- wurtzite gallium nitride, (Al_Ga–Li_Ga) defect complex, charge 0, spin 1, about C1 symmetry, nucleus: Ga with 4 N at 1.93 to 1.95 Å, 1.95 Å from the atom with the most spin, the lower in isotropic coupling's size of 2 such: HSE06 (remark: the isotropic part lacks core polarization) isotropic ⁶⁹Ga hyperfine coupling a -50.0 MHz, axial ⁶⁹Ga hyperfine coupling b (A∥ = a + 2b) -0.64 MHz